Calculated properties

Calculations on gaseous CdF (name: cadmium monofluoride) with G0W0@ωB97X-D3(BJ)//ωB97X-D3(BJ) (remark: not checked against measurements) yield an electron binding energy of occupied level 7, numbered downward from the highest with degenerate levels taken together of 33.0 eV. Calculations on the etch step *Ta + *OH + HBr(g) → *Ta-Br + H2O(g) (HBr turning OH into H2O) on a-Ta2O5 (4.7 OH/nm²) (at a site with one Ta that starts bonded to O at 1.86, O at 1.90, O at 1.93, O at 1.97, O at 2.16 and O at 2.17 Å, 1.27 nm² cell) with r²SCAN+rVV10 (remark: not checked against measurements; a barrierless path may exist; a higher saddle may lie on the way; one patch of a glass that a learned potential made; the saddle covers only a later part of the step; the saddle covers only part of the step; the surface is metastable, as it has a lower form) yield a reverse barrier height measured from the adsorbed product state of 0.15 eV.